Cu (space group Fm-3m), B_i-O_i defect pair, 108-atom host supercell by PBEsol on rescaled r2SCAN geometries (remark: not checked against measurements; the lone B has another site of nearly the same energy) => binding energy Eb in the most energetically favorable arrangement identified (positive values indicate attraction) 0.247 eV